Calculations on Sc2TiAlO6 in No. 123 with SevenNet-l3i5 (machine-learned potential) (remark: without LO-TO splitting) yield a highest zone-center phonon frequency of 833 cm⁻¹.
With CHGNet 0.3.0 (machine-learned potential), we obtain for ordered YSc0.5In0.25Ga0.25N2 in No. 8 (under biaxial strain of -3.6% in the (001) plane) a volume of 12.8 Å³ per atom.
With DFT (PBEsol), we obtain for SnSi7Ge8 in P-4m2 (+1.5% shear strain between [001] and [100]) an energy relative to the unstrained cell of 0.975 meV/atom and a shear stress of 0.936 GPa.
With SevenNet-l3i5 (machine-learned potential), we obtain for ordered ScIn0.5Ga0.5O3 in No. 164 (uniaxial strain ε = +1.5% along [0001]) an energy relative to the unstrained cell of 1.885 meV/atom and a uniaxial stress, positive in tension of 3.192 GPa.
Calculations on AlN in No. 194 with GLLB-SC yield a hole mass (harmonic mean over directions) of 2.377 m_e.
With SevenNet-l3i5 (machine-learned potential), we obtain for ordered Mg0.5Zn0.5GeO3 in No. 146 (uniaxial strain ε = -2.4% along [11-20]) an energy relative to the unstrained cell of 4.477 meV/atom and a uniaxial stress, positive in tension of -5.778 GPa.
With PBE0@PBE, we obtain for Mg3H4O5 in No. 164 (uniaxial strain ε = -1% along [1-100]) a computed band gap of 6.81 eV.
Calculations on a sheet of GeIn2S2Te2 (on the lattice of GeBi2S2Te2) with DFT (PBE) (remark: doubtful) yield a work function of 5.45 eV.